Simulation summary

r²SCAN+U, with HSE06's ε∞ predicts that orthorhombic O<sub>3</sub>ThV (space group Pnma) has a static k value of 23.4.
r²SCAN+rVV10 gives monoclinic I<sub>2</sub>SnSr<sub>3</sub> (space group C2/m) a total magnetic moment per atom of 0.00 μB/atom.